Computed values

r2SCAN predicts that Ni at the Ru(0001)/TiN(001) coincidence interface (most stable site, one solute atom per 1.01 nm², matched at 16:11 surface cells, rotated by 4.3°, TiN strained by 3.1% and -0.2%) (remark: an idealized interface, with no sites tried inside the TiN) has a minimum Ni-Ti distance from the solute of 2.37 Å, a minimum Ni-Ru distance from the solute of 2.46 Å, a minimum Ni-N distance from the solute of 3.20 Å, a Bader charge of solute Ni of -0.27 e, a Hirshfeld magnetic moment of the Ni solute of 0.00 μB and a Ni solute Voronoi volume of 12.8 Å3.